SiHMe3 adsorbed on bare bixbyite Y2O3(111), non-dissociative adsorption, θ = 0.52 nm⁻² | r2SCAN+rVV10 (remark: at best metastable, as a reacted form is lower in r2SCAN+rVV10) | deformation energy of the substrate: 0.05 eV | adsorbate contribution to the deformation energy: 0.06 eV | interaction energy of the deformed adsorbate and surface: -1.02 eV | adsorption energy contribution from nonlocal vdW correlation: -0.36 eV
alpha-gallium oxide [R3̄c], Mn atom occupying a Ga lattice site, q = +1, S = 3/2, n_def = 1×10²⁰ cm⁻³, without phonon–carrier scattering, orientational average | r2SCAN + T-matrix and Boltzmann transport (remark: this method missed its lab check on dopants that give free carriers; leaves out scattering by the defect's spin or reorientation) | κ_L (300 K, defect mass perturbation only): 16.3 W/mK
the aqueous cleavage of the Ge-O bond of Ge(OH)3-OGe(OH)3 (a cluster model of GeO2) by HF2⁻, no further explicit waters, etchant at 1 mol/L, associative path | ωB97M-V/C-PCM//B3LYP-D4 (remark: this method missed its lab check; the vibrations don't confirm a saddle; with so few waters the barrier may be far off) | Gibbs free energy of activation ΔG‡ at 25 °C for the greatest climb from the reactants or any previously reached minimum: 34.1 kJ/mol | lg(k/s⁻¹) per bond from Eyring theory at 25 °C and c(etchant) = 1 mol/L: 6.8
reaction Ir(C2H4)2(acac)* → Ir(C2H4)2* + acac* on Ir(211) precovered with 7.7 NH per nm², 1.82 nm² cell, acac: acetylacetonate | rev-vdW-DF2 (remark: this method missed its lab check on clean surfaces' barriers; the barrier may be far too high, as the path may not begin at the reactant's lowest pose; DFT didn't follow the whole path; it binds differently on the clean surface) | TS energy shift, covered minus clean surface, gas-referenced: 2.73 eV
hydroxylated anatase TiO₂(001), OH_t density = 4.7 nm⁻² (t = terminal), reaction O-H* + Ta(NMe2)5 → O-Ta(NMe2)4* + HNMe2 (first ligand exchange), 1.28 nm² supercell | RPBE//r2SCAN+rVV10 (remark: not checked against measurements) | reaction energy ΔE, separated reactants → separated products: -0.04 eV | ΔE_rxn from the separated reactants to the separated products, at the most favourable site found: -0.40 eV | reaction energy ΔE, separated reactants → adsorbed products (before desorption): 0.43 eV | energy cost of desorbing the gaseous product from the surface: -0.47 eV
corundum (alumina), Hf–O defect pair (Hf_Al–Oᵢ), charge -1, C1 symmetry, local vibrational mode: the 2nd highest of 3, mostly of atoms other than the defect's O | r2SCAN (remark: its lab check passed, but had no case like this) | harmonic ¹⁶O → ¹⁸O isotope shift for the defect O atom: -2.0 1/cm
V_As near the Al₀.₂₅Ga₀.₇₅As/GaAs(001) interface, with the Al₀.₂₅Ga₀.₇₅As pseudomorphic, 7.8 Å from interface 2 on the Al₀.₂₅Ga₀.₇₅As side, at a site with 1 Al and 3 Ga nearest neighbours | r2SCAN (remark: one site in one model; the same calculation in HSE06 missed its lab check) | defect effective U parameter centered on charge state +2: -0.23 eV | defect effective U parameter centered on charge state +1: 0.87 eV | defect effective U parameter centered on charge state 0: 0.00 eV
TaN [P-6m2], Re on Ta's site, rich limits set by the pure elements or spontaneous vacancies, ignoring other compounds | RPBE on r2SCAN geometries (remark: not checked against measurements) | Re impurity formation energy in the Ta-rich limit, referenced to bulk Re: 3.23 eV | Re impurity formation energy in the N-rich limit, referenced to bulk Re: 1.34 eV
antipolar Pbca phase of ZrO₂ with 6.25% cation-site V and 3.12% anion-site N substitution, fully relaxed Zr₃₀V₂O₆₂N₂ supercell, one special quasi-random structure | r2SCAN+rVV10 | ECN of N: 1.0 | average bond length l_av of N: 1.622 Å
SiF₂-Si bond along an edge of a ten-atom silicon cage with H caps, as on Si(100), under aqueous H₂O₂/HF oxidation, nonconcerted oxidation, 3 additional explicit H₂O, 1 M preformed etchant complex | ωB97M-V/SMD//B3LYP-D4 (remark: this method missed its lab check) | Gibbs free energy of activation ΔG‡ at 25 °C for the greatest climb from the reactants or any previously reached minimum: 58.6 kJ/mol | common logarithm of the transition-state theory (TST) rate per bond per second with 1 molar pre-associated etchant at 25 °C: 2.5
4H-silicon carbide [P6₃mc], B–F defect pair (B_Si–F_C), 4H polytype, charge +1, spin 1/2, on the hexagonal site of Si and the quasi-cubic site of C, about C1 symmetry, nucleus: Si with 1 F at 1.83 Å and 3 C at 1.83 to 1.85 Å, 3.47 Å from the atom with the most spin | PBEsol on HSE06 geometries (remark: this charge is never the stable one) | site spin magnetisation (Voronoi-cell integration): 0.042 electrons
H-covered Ge(001)-2×1, reaction SnH4(g) + H* → SnH3* + H2(g) (exchange with a surface group; the two bonds swap partners) at a surface Ge atom, 2.56 nm² supercell | r2SCAN+rVV10 (remark: not checked against measurements) | adsorption energy before reaction (negative if bound): -0.25 eV | reaction energy ΔE, separated reactants → separated products: -0.66 eV | reaction energy ΔE, separated reactants → adsorbed products (before desorption): -0.67 eV | energy cost of desorbing the gaseous product from the surface: 0.01 eV
reaction CH3* → CH2* + H* on Si-terminated MnP-type RhSi(011) (axes b < a < c) precovered with 8.8 CH3 per nm², supercell area of 1.58 nm² | rev-vdW-DF2 (remark: this method missed its lab check on clean surfaces' barriers; the layer rearranges into a lower form than its reference; the layer has a lower arrangement that the search missed; counts from the reactant's rearranged layer; the search may have missed a lower arrangement of the layer) | activation energy from the adsorbed reactant: 0.75 eV
DMAS precursor on a clean TaC(100) surface, non-dissociative adsorption, θ = 0.78 nm⁻² | rev-vdW-DF2 (remark: the same calculation in r2SCAN+rVV10 missed its lab check) | adsorption energy E_ads (negative = exothermic): -1.92 eV
the reaction AlCl3* → AlCl2* + Cl* on Al-terminated Al3Ti(110) precovered with 17.9 Ti per nm², 1.4 nm² cell | harmonic transition-state theory on RPBE//rev-vdW-DF2 (remark: the surface itself rearranges; the program warned about an electronic state; an adsorbed state may be short-lived; it may split as it lands; may be too fast, as any rise to the separated fragments isn't counted) | log10(k_1/s⁻¹), forward step, T = 200 °C: 11.7 | log10(k_1/s⁻¹), forward step, T = 300 °C: 11.9 | log10(k_1/s⁻¹), forward step, T = 400 °C: 12.0
2H-WS₂ (P63/mmc) with a substitutional Ge_S density of 7.7×10²⁰ cm⁻³ (2.08% of the S sublattice), bulk van der Waals crystal, ordered neutral dopants, lattice fixed at undoped-host r2SCAN+rVV10 values, 3m site, without spin-orbit coupling | r2SCAN on r2SCAN+rVV10 geometries (remark: not checked against measurements; another form is close in energy, and other methods may prefer it; its carriers are neither clearly free nor bound) | energy of the conduction-band valley on the K→H line at 0.25 of its length relative to the CB minimum, undoped host: 0.169 eV | change on doping in the energy of the conduction valley at 0.25 of the way from K to H relative to the band edge: 0.029 eV
monoclinic zirconia [P2₁/c], N atom occupying an O lattice site, O sublattice position coordinated by 3 Zr atoms, mean separation 2.09 Å, total spin magnetization 1 μB (charge state +4), 0 μB (charge state +3), metastable state of the +3 defect | HISS (remark: it has rearranged away from the named sites; one charge is never the lowest (negative U); other motions may carry the capture; such barriers missed their lab check, and real ones can be far lower) | Marcus electron-capture barrier, q = +4: 0.44 eV
gas-phase dissociation Sb(tBu)Cl2 → Sb(tBu)Cl + Cl | CCSD(T)//ωB97X-D3(BJ) (remark: not checked against measurements) | bond cleavage energy at 0 K: 3.48 eV
monoclinic hafnium oxide, F–Ti defect pair (F_O–Ti_Hf), charge -1, spin 1, on the O site with 3 Hf at a mean 2.08 Å, about C1 symmetry, nucleus: Ti with 6 O at 2.13 to 2.34 Å and 1 F at 2.22 Å, part of the defect and with the most spin | DD-PBE0 on HSE06 geometries | site spin magnetisation (Voronoi-cell integration): 1.638 electrons
elementary step MoOCl₃* → MoCl₃* + O* on Cl-covered Mo(110) with 8.0 preadsorbed Cl atoms per nm², supercell area of 1.12 nm² | harmonic transition-state theory on RPBE//rev-vdW-DF2 (remark: the layer rearranges into a higher form than its reference, and a lower one may exist; may be too fast, as any rise to the separated fragments isn't counted; the reactant is unbound in this method, so this means little) | log10(k_1/s⁻¹), forward step, T = 200 °C: 5.3 | log10(k_1/s⁻¹), forward step, T = 300 °C: 6.6 | log10(k_1/s⁻¹), forward step, T = 400 °C: 7.6
zinc oxide, S–vacancy defect pair (S_O–Va_Zn), charge -1, spin 1/2, about Cs symmetry, nucleus: O with 4 Zn at 1.96 to 1.99 Å, 3.59 Å from the atom with the most spin, mean of 2 alike | DD-PBE0 on HSE06 geometries (remark: this charge is never the stable one) | a_iso(¹⁷O): -4.21 MHz | anisotropic ¹⁷O hyperfine coupling constant b (A∥ = a + 2b): -3.92 MHz | ¹⁷O quadrupole coupling constant: -0.47 MHz | site spin magnetisation (Voronoi-cell integration): 0.022 electrons
gaseous MoO2I2, name: diiododioxomolybdenum | binary-encounter-Bethe (BEB) theory on G0W0 levels//ωB97X-D3(BJ) (remark: not checked against measurements) | peak electron-impact total ionization cross section (TICS): 17.3 Å² | electron energy E_max at peak ionization cross section: 67 eV
reaction Al(CH₃CH(CH₂)CH₃)3* + CuCl* → Al(CH₃CH(CH₂)CH₃)3Cl* + Cu* on Al/Cu-terminated η2-CuAl(001) (axes b < c < a) | harmonic transition-state theory on RPBE//rev-vdW-DF2 (remark: a pose with a barely broken bond is lower; only an estimate, as no saddle converged) | log10 of the forward rate constant in s⁻¹ at 200 °C, per site at unit coverages: -10.8 | log10 of the forward rate constant in s⁻¹ at 300 °C, per site at unit coverages: -6.8 | log10 of the forward rate constant in s⁻¹ at 400 °C, per site at unit coverages: -4.0
a shorted capacitor of polar (Pca21) ZrO2 (001) between Cu(111) electrodes, 8 cation planes thick, fcc Cu strained to fit the film, abrupt single-domain model, polarization counted from cubic fluorite | LDA on r2SCAN+rVV10 geometries (remark: the same calculation in r2SCAN+rVV10 missed its lab check; includes any change in the interface's bonding) | switching-induced shift of the electron injection barrier (P away from minus toward the electrode): -0.66 eV
layered hexagonal AlN co-doped with 8.33 cat% Ca and 8.33 cat% Zr, held flat, in-plane lattice fixed to that of wurtzite (0001) at -2% biaxial strain, one Al₄₀Ca₄Zr₄N₄₈ special quasirandom structure | r2SCAN+rVV10 | ECN of N: 3.1 | average bond length l_av of N: 1.817 Å
gallium nitride, P–vacancy defect pair (P_N–Va_Ga), M_tot = 0 μ_B at q = -1, M_tot = 1 μ_B at q = -2 | DD-r2SCAN (remark: the same atoms are lower as another defect; a lower electronic state was found; such values missed their lab check) | Franck–Condon relaxation energy in charge state -1 after a vertical transition from charge state -2: 0.69 eV | S (q = -1, from the q = -2 geometry): 16 | 1D effective phonon energy ħΩ, charge -1, -1/-2 CCD: 37 meV | Franck–Condon relaxation energy in charge state -2 after a vertical transition from charge state -1: 1.35 eV | S (q = -2, from the q = -1 geometry): 46 | 1D effective phonon energy ħΩ, charge -2, -1/-2 CCD: 27 meV
NH₃-assisted hydrolysis of the Ge–H bond in GeH₃-H in aqueous solution, extra explicit H2O: 3, etchant: 1 mol/L, pathway: direct, no adduct | LC-ωPBE-D3(BJ)/SMD//B3LYP-D4 (remark: this method missed its lab check; ωB97M-V's barriers for Ge and SiGe are far above those from measured etch rates) | Gibbs free energy of activation ΔG‡ at 25 °C for the greatest climb from the reactants or any previously reached minimum: 150.5 kJ/mol | lg(k/s⁻¹) per bond from Eyring theory at 25 °C and c(etchant) = 1 mol/L: -13.6
amorphous Ga-Zn-O with Ga:Zn = 5:1, Ga atom (bonded to 5 O; 3.59 Å from the defect) at an O vacancy (charge 0; the missing O was bonded to 3 Ga; nearest metals Ga at 1.6 Å, Ga at 1.7 Å, Ga at 2.1 Å, Zn at 2.8 Å and Ga at 3.0 Å) | LAK on r2SCAN geometries (remark: such values missed their lab check; a learned potential made the glass) | NQCC C_Q for Ga-71: 22.0 MHz
w-Zn₀.₆₇Mg₀.₃₃O:Be with Be at 4.17% of cation sites, stress-free, one Zn₃₀Mg₁₆Be₂O₄₈ SQS, homogeneous ferroelectric reversal along the path through the layered-hexagonal nonpolar reference | r2SCAN (remark: the same calculation in r2SCAN+rVV10 missed its lab check; real films switch at far lower fields) | homogeneous-switching coercive field from the path's steepest slope, forward: 14.5 MV/cm | intrinsic E_c from the steepest slope of the path (backward): 14.0 MV/cm
single Ge impurity in OSG (SiCOH) with a CH3/Si ratio of 1, cell average, taking the minimum-energy configuration from each cell | HSE06 on r2SCAN geometries (remark: not checked against measurements; the glass is a bond-switching model) | trap level E_t − E_v (2+/0): 2.19 eV
amorphous oxide with a metal composition of In:Ga:Zn = 5:1:6, O atom (bonded to 2 In and 2 Zn; 3.27 Å from the defect) at an O vacancy holding one H (charge +1; as H on metal; the missing O was bonded to 2 In and 2 Zn; nearest metals In at 1.8 Å, In at 2.1 Å, Zn at 2.4 Å, Zn at 2.7 Å and Zn at 2.9 Å) | r2SCAN (remark: not checked against measurements; a learned potential made the glass; includes a lasting rearrangement of the glass; without the cell's charged background, about 0.2 eV higher per unit of positive charge; with the core hole its sign may differ) | ΔE_B(O 1s, initial state) with respect to the pristine-film O average: 0.32 eV | ΔE_B(O 1s, initial state) with respect to the same site in the defect-free cell: 0.15 eV
zero-bias MIM junction of FE HfO₂(001) (Pca2_1) with W(110) on both sides, 8 cation planes thick, bcc W strained to fit the film, abrupt single-domain model, polarization counted from cubic fluorite, with 1 O removed for each outermost cation at its top interface, polarized away from the top interface | RPBE on r2SCAN+rVV10 geometries (remark: not checked against measurements) | n-type Schottky barrier shift at the top interface with respect to the stoichiometric case: -0.15 eV